DFT results

Task: estimate the r2SCAN on HSE06 geometries result for Mn<sub>Ti</sub> in rutile (titanium(IV) oxide) (charge -2, spin 5/2, about D2h symmetry, nucleus: Ti with 6 O at 1.87 to 1.99 Å, 3.56 Å from the atom with the most spin, mean of 4 alike) (remark: hardly checked against measurements for such a metal; in a test radical the isotropic part was over 25% off the all-electron value).
Answer: isotropic part of the ⁴⁷Ti hyperfine tensor 0.16 MHz and ⁴⁷Ti anisotropic hyperfine coupling b (A∥ = a + 2b) -0.16 MHz